Computed values

nickel-zirconium-boron glass (53 at.% Ni, 34 at.% Zr and 13 at.% B) by DFT (r2SCAN) (remark: a learned potential made the glass) => density 7.574 g/cm3, mean coordination number ⟨r⟩ 11.5, average bond length 2.666 Å, energy of formation -0.350 eV/atom
amorphous Ge32As13Se45S10 by r2SCAN with HSE06's shift (remark: a learned potential made the glass) => index of refraction (n) for 1550 nm light 2.791
amorphous Mg-doped In2O3 (5 cation % Mg) by r2SCAN with HSE06's shift (remark: a learned potential made the glass) => index of refraction (n) for 633 nm light 2.142
amorphous Hf-Zr-La-Te-O (cation ratio Hf:Zr:La:Te = 27:27:22:24) by r2SCAN+rVV10 (remark: a learned potential made the glass) => density 6.437 g/cm3, tensile modulus 82.4 GPa, mean cation coordination number 5.86, average bond length 2.188 Å, energy of formation -3.08 eV/atom
amorphous germanium-antimony-selenium (32 at.% Ge, 27 at.% Sb and 41 at.% Se) by r2SCAN with HSE06's shift (remark: a learned potential made the glass; this method failed a lab check: Tauc gap, between like materials) => theoretical band gap energy by the Tauc method 0.580 eV
amorphous Ge37As28Se30Te5 by r2SCAN+rVV10 (remark: a learned potential made the glass) => density 4.846 g/cm3, tensile modulus 30.8 GPa, mean coordination number ⟨r⟩ 3.03, average bond length 2.473 Å, energy of formation -0.0272 eV/atom
amorphous Ge-Ti-Nb-O (cation ratio Ge:Ti:Nb = 40:37:23) by DFT (r2SCAN) (remark: a learned potential made the glass) => static relative permittivity 15.4
amorphous As35Se34S31 by DFT (r2SCAN) (remark: a learned potential made the glass) => static relative permittivity 9.66
amorphous (Hf0.69Si0.31)O2 by DFT (r2SCAN) (remark: a learned potential made the glass) => static relative permittivity 13.2
amorphous Zr23.2Hf10.6Y5.5O30.3N30.3 by DFT (r2SCAN) (remark: a learned potential made the glass) => static relative permittivity 26.6
amorphous antimony-tellurium (37 at.% Sb and 63 at.% Te) by r2SCAN with HSE06's shift (remark: a learned potential made the glass) => index of refraction (n) for 1550 nm light 5.182
amorphous Zr65Nb35 oxide by DFT (r2SCAN) (remark: a learned potential made the glass) => static relative permittivity 21.4